Computed values

Q: What does RPBE//rev-vdW-DF2 give for the conversion of Ta(NH3)Br* to Ta(HBr)(NH2)* on N-terminated ε-TaN(10-11)?
A: The activation barrier from the adsorbed reactant is 2.01 eV.